Within r2SCAN+rVV10, Al4BiSb3 in Pmn2_1 is found to have a magnetic moment per atom of 0.00 μB per atom.